First-principles data

Q: What does r2SCAN on HSE06 geometries give for the S–H complex (S_O–H_i) in baddeleyite-type hafnium(IV) oxide (charge 0, spin 1/2, on the O site with 3 Hf at a mean 2.08 Å, about C1 symmetry, nucleus: Hf with 1 H at 1.98 Å, 6 O at 2.05 to 2.39 Å and 1 S at 2.39 Å, 1.98 Å from the atom with the most spin) (remark: this charge is never the stable one; the isotropic part lacks core polarization)?
A: The ¹⁷⁷Hf Fermi contact hyperfine interaction is -17.6 MHz and the dipolar ¹⁷⁷Hf hyperfine coupling constant T (A∥ = a_iso + 2T) is 7.35 MHz.